DFT results

With WC, we obtain for the (11-20) GeSiCSn surface in R3m, #160 (slab thickness = 5.6 Å) an electronic density of states near the Fermi level (within about 0.2 eV) of 0.421 states/eV per atom.
Calculations on europium hexaboride in Pm-3m, #221 with PBEsol (remark: doubtful) yield an electronic density of states near the Fermi level (within about 0.2 eV) of 0.361 states/eV per atom and a spin polarization near EF of 85.86 %.